Relaxed structures from a DFT study of C on N's site at the threading edge (a-type) dislocation in AlN (P63mc)

They can include metastable forms and reference structures, such as a clean host or a free molecule. Learned potentials proposed many of the starting structures, and made any amorphous part.

The defect in the dipole's cell (Al340CN339, net moment 1 μB), relaxed in r2SCAN:
680
Lattice="26.4386 0 -0.0002 1.6211 26.9622 -0.0001 0 0 9.9566" pbc="T T T"
Al 20.285 21.877 0.007
Al 24.049 21.853 0.002
Al 20.913 19.046 0.064
Al 23.465 19.03 0.062
N 8.98 9.058 1.822
N 18.92 0.2 1.894
N 22.188 0.173 1.893
N 15.622 0.342 1.895
N 25.484 0.263 1.894
N 2.371 0.424 1.895
N 12.298 0.539 1.897
N 5.697 0.589 1.897
N 8.997 0.65 1.899
N 20.569 2.829 1.892
N 23.808 2.843 1.893
N 0.641 2.941 1.895
N 17.325 2.901 1.894
N 3.959 3.104 1.897
N 14.034 3.058 1.897
N 7.324 3.302 1.9
N 10.68 3.278 1.9
N 19.008 5.52 1.892
N 22.189 5.486 1.891
N 25.379 5.532 1.893
N 15.804 5.632 1.897
N 2.167 5.655 1.898
N 12.529 5.839 1.905
N 5.464 5.87 1.906
N 8.983 6.244 1.931
N 20.658 8.19 1.885
N 23.724 8.191 1.885
N 17.613 8.282 1.885
N 26.777 8.289 1.885
N 3.334 8.477 1.881
N 14.625 8.46 1.882
N 11.75 8.733 1.859
N 6.204 8.762 1.857
N 22.19 10.886 1.88
N 19.208 10.953 1.88
N 25.175 10.952 1.88
N 1.68 11.141 1.88
N 16.269 11.138 1.881
N 4.584 11.386 1.873
N 13.367 11.371 1.874
N 7.482 11.625 1.859
N 10.476 11.617 1.859
N 20.715 13.608 1.874
N 23.664 13.603 1.874
N 17.804 13.813 1.881
N 26.578 13.806 1.88
N 3.049 14.042 1.879
N 14.896 14.04 1.879
N 5.981 14.245 1.872
N 11.971 14.241 1.872
N 8.978 14.313 1.87
N 22.188 16.227 1.854
N 25.052 16.449 1.877
N 19.327 16.467 1.878
N 1.51 16.703 1.881
N 16.429 16.713 1.882
N 4.459 16.89 1.878
N 13.486 16.894 1.878
N 7.463 16.987 1.877
N 10.487 16.988 1.877
N 20.9 19.11 1.913
N 23.482 19.095 1.91
N 26.304 19.346 1.876
N 18.066 19.367 1.877
N 2.841 19.521 1.88
N 15.095 19.539 1.881
N 5.892 19.633 1.881
N 12.053 19.644 1.882
N 8.975 19.676 1.882
N 23.974 21.829 1.9
N 20.357 21.852 1.898
N 27.337 22.048 1.894
N 17.015 22.087 1.894
N 4.161 22.211 1.89
N 13.773 22.246 1.891
N 7.377 22.305 1.889
N 10.573 22.319 1.889
N 22.17 24.457 1.891
N 25.505 24.541 1.893
N 18.836 24.587 1.894
N 2.405 24.719 1.893
N 15.51 24.79 1.894
N 5.709 24.876 1.893
N 12.23 24.929 1.894
N 8.977 24.957 1.893
Al 22.202 20.628 2.36
Al 18.935 2.008 2.471
Al 22.189 1.98 2.471
Al 15.653 2.147 2.472
Al 25.461 2.063 2.473
Al 2.33 2.217 2.474
Al 12.327 2.348 2.474
Al 5.669 2.394 2.474
Al 8.998 2.466 2.474
Al 20.59 4.627 2.476
Al 23.792 4.64 2.476
Al 0.579 4.734 2.477
Al 17.382 4.699 2.476
Al 3.854 4.893 2.48
Al 14.131 4.854 2.479
Al 7.223 5.098 2.497
Al 10.79 5.07 2.502
Al 19.105 7.316 2.481
Al 22.191 7.281 2.481
Al 25.282 7.327 2.482
Al 1.908 7.447 2.484
Al 16.051 7.427 2.483
Al 4.901 7.635 2.485
Al 13.061 7.611 2.485
Al 7.717 7.94 2.493
Al 10.228 7.915 2.49
Al 20.681 9.979 2.483
Al 23.701 9.981 2.482
Al 17.684 10.077 2.482
Al 26.703 10.083 2.482
Al 3.215 10.275 2.48
Al 14.738 10.261 2.479
Al 6.113 10.536 2.475
Al 11.838 10.514 2.474
Al 8.977 10.758 2.473
Al 19.207 12.735 2.483
Al 22.189 12.662 2.483
Al 25.173 12.733 2.483
Al 1.664 12.937 2.48
Al 16.282 12.936 2.48
Al 4.576 13.173 2.477
Al 13.372 13.163 2.477
Al 7.495 13.376 2.478
Al 10.458 13.37 2.478
Al 20.699 15.368 2.485
Al 23.675 15.362 2.485
Al 17.807 15.605 2.482
Al 26.573 15.594 2.482
Al 3.04 15.835 2.479
Al 14.903 15.836 2.478
Al 5.985 16.02 2.478
Al 11.963 16.018 2.478
Al 8.975 16.084 2.478
Al 22.186 17.943 2.491
Al 19.404 18.25 2.488
Al 24.971 18.226 2.487
Al 1.409 18.497 2.478
Al 16.526 18.511 2.478
Al 4.397 18.675 2.476
Al 13.545 18.681 2.476
Al 7.444 18.769 2.475
Al 10.505 18.77 2.475
Al 18.602 21.107 2.453
Al 25.747 21.078 2.454
Al 2.585 21.293 2.466
Al 15.341 21.316 2.467
Al 5.795 21.416 2.47
Al 12.15 21.428 2.471
Al 8.977 21.461 2.472
Al 23.853 23.631 2.451
Al 20.479 23.652 2.45
Al 27.22 23.832 2.465
Al 17.125 23.877 2.464
Al 4.093 23.997 2.469
Al 13.838 24.037 2.469
Al 7.359 24.095 2.471
Al 10.595 24.11 2.471
Al 22.171 26.281 2.463
Al 25.473 26.348 2.467
Al 18.868 26.397 2.466
Al 2.362 26.511 2.47
Al 15.545 26.592 2.469
Al 5.685 26.671 2.471
Al 12.248 26.732 2.471
Al 8.977 26.758 2.471
N 7.687 7.845 4.344
N 10.26 7.828 4.344
N 8.977 10.728 4.331
N 22.186 17.891 4.339
N 18.934 2.029 4.383
N 22.19 2.001 4.382
N 25.463 2.088 4.382
N 2.332 2.247 4.384
N 15.65 2.171 4.385
N 5.673 2.422 4.389
N 12.321 2.374 4.39
N 8.997 2.49 4.39
N 20.592 4.64 4.38
N 17.386 4.713 4.382
N 23.792 4.655 4.38
N 0.576 4.752 4.381
N 3.849 4.915 4.386
N 14.134 4.872 4.386
N 7.234 5.128 4.394
N 10.769 5.105 4.393
N 19.11 7.314 4.374
N 22.191 7.282 4.374
N 25.277 7.326 4.373
N 1.893 7.439 4.371
N 16.065 7.417 4.372
N 4.869 7.61 4.364
N 13.092 7.584 4.365
N 20.678 9.969 4.371
N 23.703 9.972 4.371
N 17.678 10.061 4.37
N 26.708 10.068 4.37
N 14.733 10.24 4.369
N 3.219 10.255 4.368
N 6.117 10.507 4.356
N 11.834 10.485 4.357
N 22.188 12.646 4.368
N 19.194 12.715 4.368
N 25.185 12.714 4.368
N 1.678 12.916 4.369
N 16.268 12.914 4.37
N 13.359 13.14 4.366
N 4.589 13.152 4.365
N 7.502 13.356 4.354
N 10.45 13.35 4.354
N 20.69 15.341 4.362
N 23.683 15.335 4.361
N 17.797 15.583 4.369
N 26.583 15.572 4.368
N 3.049 15.816 4.369
N 14.894 15.816 4.369
N 5.992 16.006 4.365
N 11.956 16.003 4.365
N 8.975 16.073 4.363
N 19.404 18.218 4.362
N 24.971 18.194 4.36
N 1.401 18.482 4.371
N 16.534 18.494 4.372
N 4.394 18.669 4.372
N 13.548 18.673 4.372
N 7.443 18.767 4.371
N 10.506 18.767 4.371
N 22.197 20.714 4.417
N 18.618 21.115 4.39
N 25.725 21.088 4.391
N 2.573 21.304 4.384
N 15.353 21.323 4.384
N 5.791 21.427 4.38
N 12.155 21.437 4.38
N 8.977 21.471 4.378
N 20.48 23.685 4.375
N 23.85 23.663 4.375
N 17.125 23.901 4.382
N 27.217 23.859 4.381
N 4.093 24.021 4.382
N 7.36 24.116 4.381
N 10.596 24.128 4.381
N 13.838 24.056 4.382
N 22.17 26.306 4.383
N 18.864 26.422 4.383
N 25.474 26.374 4.382
N 2.364 26.542 4.383
N 15.54 26.619 4.385
N 5.688 26.7 4.385
N 8.979 26.782 4.385
N 12.245 26.755 4.385
Al 12.54 5.846 4.94
Al 5.448 5.879 4.939
Al 8.978 6.3 4.862
Al 8.979 8.999 4.943
Al 18.918 0.225 4.957
Al 22.19 0.199 4.957
Al 25.487 0.292 4.959
Al 15.617 0.369 4.958
Al 2.373 0.454 4.96
Al 5.699 0.614 4.959
Al 12.294 0.563 4.958
Al 8.996 0.67 4.958
Al 20.57 2.847 4.96
Al 17.325 2.921 4.959
Al 23.809 2.864 4.96
Al 0.642 2.966 4.96
Al 3.958 3.131 4.958
Al 14.033 3.082 4.958
Al 7.324 3.327 4.952
Al 10.678 3.305 4.952
Al 19.012 5.529 4.961
Al 22.189 5.497 4.962
Al 25.376 5.543 4.961
Al 15.814 5.641 4.957
Al 2.156 5.667 4.957
Al 20.659 8.187 4.968
Al 23.724 8.189 4.967
Al 17.616 8.274 4.967
Al 26.774 8.283 4.967
Al 14.631 8.444 4.966
Al 3.327 8.461 4.966
Al 6.208 8.726 4.957
Al 11.747 8.698 4.957
Al 19.201 10.939 4.972
Al 22.19 10.874 4.973
Al 25.182 10.939 4.972
Al 1.689 11.123 4.968
Al 16.259 11.118 4.968
Al 13.355 11.347 4.965
Al 4.596 11.363 4.965
Al 7.493 11.596 4.962
Al 10.464 11.588 4.962
Al 20.706 13.587 4.976
Al 23.672 13.583 4.977
Al 17.791 13.791 4.97
Al 26.591 13.785 4.971
Al 3.064 14.02 4.968
Al 14.881 14.017 4.967
Al 5.993 14.225 4.966
Al 11.957 14.221 4.966
Al 8.977 14.297 4.964
Al 22.188 16.197 4.987
Al 19.324 16.44 4.977
Al 25.055 16.423 4.978
Al 1.515 16.683 4.97
Al 16.424 16.693 4.97
Al 4.465 16.875 4.969
Al 13.48 16.878 4.969
Al 7.465 16.978 4.967
Al 10.484 16.978 4.967
Al 20.932 19.04 4.975
Al 23.452 19.022 4.978
Al 18.096 19.343 4.98
Al 26.274 19.323 4.98
Al 2.826 19.513 4.971
Al 15.109 19.528 4.971
Al 5.887 19.632 4.968
Al 12.058 19.641 4.968
Al 8.975 19.677 4.967
Al 20.351 21.895 4.97
Al 23.966 21.866 4.964
Al 17.022 22.105 4.963
Al 27.328 22.07 4.964
Al 4.156 22.227 4.964
Al 7.376 22.319 4.964
Al 10.575 22.33 4.964
Al 13.778 22.258 4.964
Al 22.169 24.487 4.955
Al 18.833 24.613 4.958
Al 25.505 24.569 4.958
Al 2.406 24.747 4.961
Al 15.508 24.813 4.96
Al 5.71 24.9 4.962
Al 12.23 24.948 4.961
Al 8.978 24.977 4.961
N 11.75 8.733 6.837
N 6.204 8.763 6.835
N 8.98 9.058 6.8
N 7.482 11.625 6.837
N 10.476 11.618 6.837
N 8.978 14.313 6.848
N 22.188 16.246 6.845
N 20.898 19.14 6.824
N 23.484 19.125 6.826
N 18.921 0.201 6.872
N 22.188 0.175 6.872
N 15.622 0.343 6.874
N 25.484 0.264 6.872
N 2.371 0.424 6.873
N 12.298 0.539 6.875
N 5.697 0.589 6.875
N 8.997 0.65 6.877
N 20.569 2.829 6.871
N 23.808 2.843 6.871
N 0.642 2.941 6.873
N 17.325 2.901 6.873
N 3.959 3.104 6.875
N 14.034 3.058 6.875
N 7.324 3.302 6.878
N 10.68 3.278 6.878
N 19.008 5.52 6.871
N 22.189 5.487 6.869
N 25.379 5.532 6.871
N 15.804 5.633 6.876
N 2.167 5.655 6.876
N 12.529 5.839 6.883
N 5.464 5.87 6.884
N 8.983 6.244 6.91
N 20.658 8.191 6.864
N 23.724 8.192 6.864
N 17.614 8.283 6.864
N 26.776 8.29 6.864
N 3.333 8.477 6.859
N 14.625 8.46 6.86
N 22.19 10.888 6.858
N 19.209 10.956 6.859
N 25.174 10.954 6.859
N 1.679 11.142 6.859
N 16.269 11.139 6.859
N 4.583 11.386 6.851
N 13.367 11.371 6.852
N 20.716 13.614 6.854
N 23.663 13.609 6.853
N 17.805 13.816 6.859
N 26.577 13.808 6.858
N 3.049 14.042 6.857
N 14.896 14.04 6.857
N 5.981 14.245 6.85
N 11.971 14.241 6.851
N 19.329 16.476 6.859
N 25.05 16.458 6.858
N 1.51 16.704 6.858
N 16.43 16.714 6.859
N 4.459 16.89 6.856
N 13.486 16.895 6.857
N 7.463 16.987 6.855
N 10.487 16.988 6.855
N 26.304 19.35 6.858
N 18.066 19.372 6.859
N 2.84 19.521 6.858
N 15.096 19.539 6.859
N 5.892 19.633 6.86
N 12.053 19.644 6.86
N 8.975 19.676 6.86
N 23.964 21.843 6.85
N 20.369 21.863 6.85
N 17.017 22.089 6.869
N 27.335 22.05 6.868
N 4.161 22.211 6.868
N 13.774 22.246 6.868
N 7.377 22.305 6.867
N 10.573 22.319 6.867
N 22.17 24.461 6.874
N 25.504 24.543 6.873
N 18.837 24.588 6.874
N 2.405 24.719 6.871
N 15.51 24.791 6.872
N 5.709 24.876 6.871
N 12.231 24.929 6.872
N 8.977 24.957 6.872
Al 22.189 20.699 7.287
Al 18.935 2.009 7.449
Al 22.189 1.981 7.449
Al 22.186 17.99 7.442
Al 18.607 21.115 7.418
Al 25.739 21.087 7.416
Al 2.583 21.294 7.442
Al 15.342 21.316 7.443
Al 5.795 21.416 7.448
Al 12.15 21.428 7.449
Al 8.977 21.461 7.45
Al 20.479 23.65 7.431
Al 23.855 23.629 7.43
Al 27.22 23.834 7.442
Al 17.124 23.878 7.442
Al 4.093 23.997 7.447
Al 13.838 24.037 7.447
Al 7.359 24.095 7.449
Al 10.595 24.11 7.449
Al 22.171 26.282 7.444
Al 25.473 26.348 7.444
Al 18.868 26.397 7.444
Al 2.362 26.511 7.448
Al 15.544 26.592 7.447
Al 5.685 26.671 7.449
Al 12.248 26.732 7.449
Al 8.977 26.758 7.45
Al 15.653 2.147 7.451
Al 25.461 2.063 7.451
Al 2.33 2.218 7.452
Al 12.327 2.348 7.452
Al 5.669 2.394 7.453
Al 8.998 2.466 7.452
Al 20.59 4.628 7.454
Al 23.792 4.641 7.454
Al 0.579 4.735 7.456
Al 17.382 4.7 7.455
Al 3.854 4.894 7.458
Al 14.131 4.854 7.457
Al 7.223 5.098 7.475
Al 10.79 5.07 7.48
Al 19.105 7.317 7.46
Al 22.191 7.282 7.459
Al 25.282 7.327 7.46
Al 1.908 7.447 7.462
Al 16.051 7.428 7.461
Al 4.901 7.636 7.463
Al 13.061 7.611 7.463
Al 7.716 7.94 7.471
Al 10.228 7.915 7.468
Al 20.681 9.98 7.461
Al 23.701 9.982 7.461
Al 17.684 10.079 7.461
Al 26.702 10.084 7.461
Al 3.214 10.275 7.458
Al 14.738 10.262 7.458
Al 6.113 10.536 7.453
Al 11.838 10.514 7.453
Al 8.977 10.758 7.451
Al 19.208 12.739 7.461
Al 22.189 12.665 7.462
Al 25.172 12.736 7.461
Al 1.663 12.938 7.458
Al 16.283 12.938 7.458
Al 4.575 13.173 7.455
Al 13.373 13.163 7.455
Al 7.494 13.376 7.456
Al 10.458 13.37 7.456
Al 20.701 15.378 7.465
Al 23.672 15.372 7.465
Al 17.809 15.61 7.459
Al 26.571 15.599 7.459
Al 3.04 15.835 7.456
Al 14.904 15.836 7.456
Al 5.985 16.02 7.456
Al 11.963 16.018 7.456
Al 8.975 16.084 7.456
Al 24.956 18.245 7.456
Al 19.419 18.268 7.456
Al 1.407 18.497 7.456
Al 16.527 18.511 7.456
Al 4.396 18.675 7.454
Al 13.545 18.681 7.454
Al 7.444 18.769 7.453
Al 10.505 18.771 7.454
N 1.893 7.439 9.349
N 16.065 7.417 9.35
N 4.868 7.61 9.342
N 13.092 7.584 9.343
N 7.687 7.845 9.323
N 10.26 7.828 9.323
N 20.679 9.971 9.349
N 23.703 9.973 9.349
N 17.679 10.062 9.348
N 26.707 10.07 9.348
N 14.733 10.24 9.347
N 3.219 10.255 9.346
N 6.117 10.507 9.334
N 11.834 10.485 9.335
N 8.977 10.728 9.309
N 19.196 12.719 9.346
N 22.188 12.65 9.346
N 25.183 12.718 9.346
N 1.678 12.916 9.347
N 16.268 12.914 9.348
N 13.359 13.14 9.344
N 4.589 13.152 9.343
N 10.45 13.35 9.333
N 7.502 13.356 9.332
N 23.681 15.346 9.339
N 20.691 15.351 9.34
N 17.796 15.583 9.347
N 26.583 15.574 9.346
N 3.05 15.815 9.347
N 14.893 15.815 9.348
N 5.992 16.006 9.343
N 11.955 16.003 9.343
N 8.975 16.073 9.341
N 22.183 17.934 9.306
N 19.408 18.227 9.341
N 24.964 18.205 9.34
N 1.405 18.479 9.348
N 16.528 18.491 9.349
N 7.444 18.766 9.349
N 10.505 18.767 9.349
N 18.934 2.027 9.361
N 22.19 1.999 9.36
N 25.463 2.088 9.36
N 2.332 2.247 9.363
N 15.65 2.171 9.363
N 5.673 2.422 9.368
N 12.321 2.374 9.368
N 8.997 2.49 9.368
N 20.592 4.639 9.358
N 17.386 4.712 9.36
N 23.792 4.654 9.358
N 0.575 4.752 9.36
N 3.849 4.915 9.364
N 14.135 4.872 9.365
N 7.234 5.128 9.372
N 10.768 5.105 9.371
N 19.11 7.314 9.352
N 22.191 7.283 9.352
N 25.277 7.327 9.351
N 4.396 18.668 9.35
N 13.545 18.672 9.35
C 22.182 20.691 9.409
N 18.583 21.12 9.362
N 25.762 21.095 9.363
N 2.581 21.304 9.361
N 15.344 21.323 9.361
N 5.793 21.427 9.358
N 12.153 21.437 9.358
N 8.977 21.471 9.356
N 23.863 23.649 9.36
N 20.47 23.67 9.359
N 17.119 23.902 9.361
N 27.223 23.861 9.36
N 4.094 24.022 9.36
N 7.36 24.116 9.36
N 10.596 24.128 9.36
N 13.836 24.057 9.36
N 22.17 26.296 9.363
N 18.864 26.421 9.361
N 25.475 26.374 9.36
N 2.365 26.543 9.361
N 15.539 26.62 9.363
N 5.689 26.7 9.363
N 8.979 26.783 9.363
N 12.245 26.755 9.363
Al 8.978 6.3 9.84
Al 18.919 0.221 9.935
Al 22.189 0.196 9.935
Al 25.488 0.293 9.937
Al 15.616 0.369 9.936
Al 2.374 0.455 9.939
Al 5.699 0.614 9.938
Al 12.294 0.564 9.937
Al 8.996 0.671 9.937
Al 20.57 2.847 9.938
Al 17.325 2.92 9.938
Al 23.809 2.863 9.938
Al 0.642 2.966 9.938
Al 3.958 3.131 9.936
Al 14.033 3.082 9.936
Al 7.324 3.327 9.931
Al 10.678 3.306 9.93
Al 19.012 5.529 9.94
Al 22.189 5.497 9.94
Al 25.375 5.543 9.939
Al 15.814 5.641 9.935
Al 2.156 5.667 9.935
Al 12.54 5.846 9.918
Al 5.448 5.879 9.917
Al 20.659 8.188 9.946
Al 23.723 8.19 9.946
Al 17.616 8.275 9.945
Al 26.773 8.284 9.945
Al 14.631 8.443 9.944
Al 3.327 8.462 9.944
Al 6.208 8.726 9.935
Al 11.747 8.698 9.935
Al 8.979 8.999 9.921
Al 19.202 10.941 9.949
Al 25.181 10.941 9.949
Al 1.689 11.123 9.946
Al 16.259 11.118 9.946
Al 13.354 11.347 9.943
Al 4.596 11.362 9.943
Al 7.493 11.596 9.941
Al 10.464 11.588 9.94
Al 17.79 13.792 9.949
Al 26.591 13.786 9.949
Al 3.065 14.02 9.946
Al 14.88 14.017 9.946
Al 5.993 14.225 9.945
Al 11.957 14.22 9.945
Al 8.977 14.297 9.943
Al 1.517 16.682 9.949
Al 16.422 16.691 9.949
Al 4.466 16.875 9.947
Al 13.479 16.878 9.947
Al 7.465 16.978 9.946
Al 10.484 16.978 9.946
Al 2.829 19.512 9.949
Al 15.105 19.528 9.949
Al 5.888 19.632 9.947
Al 12.057 19.641 9.946
Al 8.975 19.677 9.946
Al 17.007 22.106 9.942
Al 27.344 22.071 9.943
Al 4.16 22.228 9.943
Al 7.377 22.319 9.942
Al 10.574 22.331 9.942
Al 13.774 22.258 9.942
Al 22.169 24.47 9.932
Al 18.826 24.614 9.936
Al 25.513 24.571 9.936
Al 2.409 24.749 9.939
Al 15.505 24.815 9.938
Al 5.711 24.9 9.94
Al 12.229 24.948 9.939
Al 8.978 24.977 9.94
Al 22.19 10.877 9.95
Al 20.708 13.593 9.954
Al 23.67 13.589 9.954
Al 22.187 16.215 9.954
Al 19.319 16.445 9.952
Al 25.058 16.429 9.952
Al 18.085 19.345 9.951
Al 26.282 19.324 9.951
